Calculated properties

According to DFT (PBEsol), ordered Na0.8K0.2I (R-3m, no. 166) has a formation energy from the elements of -1.45 eV/atom. According to r²SCAN+rVV10, Hf3Zr3PdSb2 (P-62m, no. 189) has a formation energy from the elements of -0.68 eV/atom. At the hybrid DFT (HSE06) level, Pb2In2O5 (Immm, no. 71) (remark: doubtful: it includes the strain energy of another functional's geometry) shows a formation energy from the elements of -0.91 eV/atom. At the WC level, Co2Ru2GeSi (P4mm) (remark: doubtful: it includes the strain energy of another functional's geometry) shows a formation energy from the elements of 0.02 eV/atom. At the DFT (r2SCAN) level, Ti2Rh4NiPd (Cmmm, no. 65) (remark: doubtful: it includes the strain energy of another functional's geometry) shows a formation energy from the elements of -0.62 eV/atom. According to DFT (LDA), ordered FeSn1.25Si0.75 (C2, no. 5) (remark: doubtful: it includes the strain energy of another functional's geometry) has a formation energy from the elements of 0.10 eV/atom. At the DFT (r2SCAN) level, Ti3Mo5 (P4/mmm) shows a formation energy from the elements of -0.12 eV/atom. According to DFT (r2SCAN), NaLi5Se6 (R32) has a formation energy from the elements of -1.00 eV/atom. According to SevenNet-0 (machine-learned potential), W2ZnC (R-3m, no. 166) (remark: doubtful: it relaxed to a cell whose proportions differ from the given one's by over 8%) has a formation energy from the elements of 0.10 eV/atom. At the DFT (r2SCAN) level, Mg2ScNbO6 (Fm-3m, no. 225) shows a formation energy from the elements of -2.64 eV/atom. At the hybrid DFT (HSE06) level, FeWP2 (P-6m2, no. 187) (remark: doubtful: it includes the strain energy of another functional's geometry) shows a formation energy from the elements of -0.09 eV/atom. According to DFT (r2SCAN), Na2HfTaO6 (P4/mmm) has a formation energy from the elements of -2.81 eV/atom. According to DFT (r2SCAN), CoPdAs (P4/nmm, no. 129) has a formation energy from the elements of -0.30 eV/atom. According to PET-OMat-S (machine-learned potential), AgCoCu2Al6 (P3m1, no. 156) has a formation energy from the elements of -0.24 eV/atom. According to TM, Pd3Mg7 (Im-3m, no. 229) has a formation energy from the elements of -0.29 eV/atom. According to DFT (PBEsol), iron diindium tetrasulfide (I-4, no. 82) has a formation energy from the elements of -0.44 eV/atom. At the r²SCAN+SOC level, ThPb (I41/amd, no. 141) shows a formation energy from the elements of -0.39 eV/atom. According to SevenNet-0 (machine-learned potential), CoNi2Pd3 (R32, no. 155) has a formation energy from the elements of 0.08 eV/atom. At the DFT (PBEsol) level, MnGa2PO8 (Cmmm) shows a formation energy from the elements of -1.76 eV/atom. At the PET-OMAD-S+D3(BJ) (machine-learned potential) level, Sb2S2Se (R3m, no. 160) shows a formation energy from the elements of -0.33 eV/atom. At the SevenNet-0 (machine-learned potential) level, SnSTe (Cm, no. 8) (remark: doubtful: it includes the strain energy of another functional's geometry) shows a formation energy from the elements of -0.18 eV/atom. According to DFT (r2SCAN), Sc4ZrN5 (I4/m, no. 87) has a formation energy from the elements of -2.19 eV/atom. At the DFT (PBEsol) level, Mg7Bi2 (P-31m, no. 162) shows a formation energy from the elements of -0.05 eV/atom. At the r²SCAN+D3(BJ) level, ordered TiS0.8Se1.2 (Cm, no. 8) (47% unlike-species pairs, Cm ordering) shows a formation energy from the elements of -1.42 eV/atom.